Task: estimate the r²SCAN result for nickel-palladium glass (80 at.% Ni and 20 at.% Pd) (remark: a learned potential made the glass; this method failed its lab check).
Answer: κ_lat at room temperature 0.85 W m-1 K-1

Q: What does r²SCAN give for amorphous Fe30Ni30Co28Zr12 (remark: a learned potential made the glass; this method failed its lab check)?
A: The κ_lat at room temperature is 0.85 W m-1 K-1.

Task: estimate the r²SCAN result for Co–Nb–Fe–Si glass (73 at.% Co, 16 at.% Nb, 6 at.% Fe and 5 at.% Si) (remark: a learned potential made the glass; some cells are partly ordered; this method failed its lab check).
Answer: κ_lat at room temperature 0.89 W m-1 K-1

Task: estimate the r²SCAN result for Co–Fe–Ta–P glass (34 at.% Co, 23 at.% Fe, 18 at.% Ta and 25 at.% P) (remark: a learned potential made the glass; this method failed its lab check).
Answer: κ_lat at room temperature 0.55 W m-1 K-1

Q: What does r²SCAN give for Ti–W–Co–N glass (28 at.% Ti, 28 at.% W, 27 at.% Co and 17 at.% N) (remark: a learned potential made the glass; this method failed its lab check)?
A: The κ_lat at room temperature is 0.51 W m-1 K-1.

Task: estimate the r²SCAN result for amorphous Co64Zr17B12Fe7 (remark: a learned potential made the glass; this method failed its lab check).
Answer: κ_lat at room temperature 0.76 W m-1 K-1

Task: estimate the r²SCAN result for Fe–Nb–B glass (67 at.% Fe, 20 at.% Nb and 13 at.% B) (remark: a learned potential made the glass; this method failed its lab check).
Answer: κ_lat at room temperature 0.79 W m-1 K-1

Task: estimate the r²SCAN result for Fe–Zr–Si glass (73 at.% Fe, 13 at.% Zr and 14 at.% Si) (remark: a learned potential made the glass; this method failed its lab check).
Answer: κ_lat at room temperature 0.75 W m-1 K-1

Task: estimate the r²SCAN result for amorphous Co69B16Fe15 (remark: a learned potential made the glass; this method failed its lab check).
Answer: κ_lat at room temperature 0.96 W m-1 K-1

Task: estimate the r²SCAN result for Fe–Hf–B glass (78 at.% Fe, 8 at.% Hf and 14 at.% B) (remark: a learned potential made the glass; this method failed its lab check).
Answer: κ_lat at room temperature 0.76 W m-1 K-1

Q: What does r²SCAN give for Fe–B–C glass (73 at.% Fe, 22 at.% B and 5 at.% C) (remark: a learned potential made the glass; this method failed its lab check)?
A: The κ_lat at room temperature is 0.90 W m-1 K-1.

Task: estimate the r²SCAN result for Co–Fe–Ta–Nb glass (49 at.% Co, 23 at.% Fe, 15 at.% Ta and 13 at.% Nb) (remark: a learned potential made the glass; some cells are partly ordered; this method failed its lab check).
Answer: κ_lat at room temperature 0.64 W m-1 K-1

Q: What does r²SCAN give for Fe–Hf glass (89 at.% Fe and 11 at.% Hf) (remark: a learned potential made the glass; some cells are partly ordered; this method failed its lab check)?
A: The κ_lat at room temperature is 0.69 W m-1 K-1.

Task: estimate the r²SCAN result for Co–Ta–P glass (71 at.% Co, 18 at.% Ta and 11 at.% P) (remark: a learned potential made the glass; this method failed its lab check).
Answer: κ_lat at room temperature 0.64 W m-1 K-1

Q: What does r²SCAN give for amorphous Co55B30P9Sc6 (remark: a learned potential made the glass; this method failed its lab check)?
A: The κ_lat at room temperature is 0.78 W m-1 K-1.

Task: estimate the r²SCAN result for amorphous Co57B34P9 (remark: a learned potential made the glass; this method failed its lab check).
Answer: κ_lat at room temperature 0.82 W m-1 K-1

Task: estimate the r²SCAN result for Co–Fe–Ta–B glass (45 at.% Co, 29 at.% Fe, 5 at.% Ta and 21 at.% B) (remark: a learned potential made the glass; this method failed its lab check).
Answer: κ_lat at room temperature 0.79 W m-1 K-1

Q: What does r²SCAN give for Fe–W–B glass (75 at.% Fe, 10 at.% W and 15 at.% B) (remark: a learned potential made the glass; this method failed its lab check)?
A: The κ_lat at room temperature is 0.74 W m-1 K-1.

Task: estimate the r²SCAN result for amorphous Fe88B12 (remark: a learned potential made the glass; this method failed its lab check).
Answer: κ_lat at room temperature 0.97 W m-1 K-1

Q: What does r²SCAN give for Fe–Co–Ta–B glass (45 at.% Fe, 28 at.% Co, 12 at.% Ta and 15 at.% B) (remark: a learned potential made the glass; this method failed its lab check)?
A: The κ_lat at room temperature is 0.66 W m-1 K-1.

Task: estimate the r²SCAN result for amorphous Fe62B16Co12Si10 (remark: a learned potential made the glass; this method failed its lab check).
Answer: κ_lat at room temperature 0.90 W m-1 K-1

Task: estimate the r²SCAN result for amorphous Fe57Co21B17C5 (remark: a learned potential made the glass; this method failed its lab check).
Answer: κ_lat at room temperature 0.88 W m-1 K-1

Task: estimate the r²SCAN result for amorphous Co74Zr14Fe12 (remark: a learned potential made the glass; some cells are partly ordered; this method failed its lab check).
Answer: κ_lat at room temperature 0.85 W m-1 K-1

Task: estimate the r²SCAN result for Fe–Al–Ta glass (73 at.% Fe, 18 at.% Al and 9 at.% Ta) (remark: a learned potential made the glass; some cells are partly ordered; this method failed its lab check).
Answer: κ_lat at room temperature 0.72 W m-1 K-1

Task: estimate the r²SCAN result for Ni–Al–P glass (82 at.% Ni, 5 at.% Al and 13 at.% P) (remark: a learned potential made the glass; this method failed its lab check).
Answer: κ_lat at room temperature 0.95 W m-1 K-1

Q: What does r²SCAN give for Fe–W–P glass (78 at.% Fe, 5 at.% W and 17 at.% P) (remark: a learned potential made the glass; this method failed its lab check)?
A: The κ_lat at room temperature is 0.78 W m-1 K-1.

Q: What does r²SCAN give for Fe–Hf–B–P glass (55 at.% Fe, 17 at.% Hf, 8 at.% B and 20 at.% P) (remark: a learned potential made the glass; this method failed its lab check)?
A: The κ_lat at room temperature is 0.51 W m-1 K-1.

Q: What does r²SCAN give for amorphous Ni49Fe40Hf11 (remark: a learned potential made the glass; this method failed its lab check)?
A: The κ_lat at room temperature is 0.75 W m-1 K-1.

Task: estimate the r²SCAN result for cobalt-tantalum glass (80 at.% Co and 20 at.% Ta) (remark: a learned potential made the glass; this method failed its lab check).
Answer: κ_lat at room temperature 0.69 W m-1 K-1

Q: What does r²SCAN give for Fe–B–P glass (67 at.% Fe, 26 at.% B and 7 at.% P) (remark: a learned potential made the glass; this method failed its lab check)?
A: The κ_lat at room temperature is 0.81 W m-1 K-1.

Task: estimate the r²SCAN result for Zr–Ti–Fe–Ni glass (54 at.% Zr, 21 at.% Ti, 18 at.% Fe and 7 at.% Ni) (remark: a learned potential made the glass; this method failed its lab check).
Answer: κ_lat at room temperature 0.64 W m-1 K-1

Task: estimate the r²SCAN result for amorphous Fe70B25Co5 (remark: a learned potential made the glass; this method failed its lab check).
Answer: κ_lat at room temperature 0.89 W m-1 K-1